Computed values

chalcopyrite magnesium germanium phosphide, +3% biaxial strain in the (001) plane, other dimensions held
functional: r²SCAN
onset of strong absorption (10 per μm): 2.321 eV
reflectance at 589 nm: 33.64 %
refractive index at 589 nm: 3.760
extinction coefficient at 589 nm: 0.087
refractive index at 193 nm: 1.594
extinction coefficient at 193 nm: 2.415